DFT results

compound, symmetry, functional, result
Rb2LiRuBr6, C2/m, r2SCAN+rVV10, electron mass (along b) 2.5 m_e
α-MoO3, Pnma, r2SCAN+rVV10, electron mass (along c) 0.61 m_e; electron mass (along b) 0.92 m_e
C32H28N10O4S2, P-1, r2SCAN+rVV10, electron mass (at 4° from the normal to the bc plane) 1.0 m_e; electron mass (along b) 3.3 m_e
FrBe2F5, C2, r²SCAN, electron mass (along b) 0.49 m_e; electron mass (at 14° from [101]) 0.51 m_e; electron mass (at 22° from c) 0.52 m_e
K2Mn3Cl8, C2/m, r2SCAN+U+rVV10, electron mass (along c) 2.0 m_e; electron mass (along b) 31 m_e; electron mass (normal to the bc plane) 43 m_e
PtTi3S8, R-3m, r2SCAN+rVV10, electron mass (in the ab plane) 0.37 m_e; electron mass (along c) 2.3 m_e
LaP5, P2_1/m, r²SCAN, electron mass (at 26° from the normal to the ab plane) 0.47 m_e; electron mass (along b) 1.0 m_e; electron mass (at 26° from a) 1.2 m_e
Ni2In-type CaF2, P63/mmc, r²SCAN, electron mass (in the ab plane) 0.89 m_e; electron mass (along c) 0.42 m_e
SrCaMgF6, P-31c, r²SCAN, electron mass (in the ab plane) 0.58 m_e; electron mass (along c) 0.56 m_e
NaAgVBr6, C2, r2SCAN+U+rVV10, electron mass (at 22° from the normal to the ab plane) 1.1 m_e; electron mass (along b) 2.5 m_e; electron mass (at 18° from [10−1]) 12 m_e
MnSbS2Cl, Pnma, r2SCAN+rVV10, electron mass (along b) 0.23 m_e; electron mass (along a) 1.6 m_e; electron mass (along c) 2.5 m_e
Cs2NbI2Cl4, I4/mmm, r2SCAN+rVV10, electron mass (in the ab plane) 3.1 m_e; electron mass (along c) 1.6 m_e
LiNpBe2H8, P-3m1, r²SCAN, electron mass (in the ab plane) 0.61 m_e; electron mass (along c) 3.1 m_e
Ca2TiGeO6, P4/mmm, r²SCAN, electron mass (in the ab plane) 5.6 m_e; electron mass (along c) 0.78 m_e
Ce2O(CN2)2, C2/c, r²SCAN, electron mass (at 6° from the normal to the ab plane) 11 m_e; electron mass (along b) 39 m_e
C15H12N4O4S, P-1, r2SCAN+rVV10, electron mass (at 10° from [011]) 24 m_e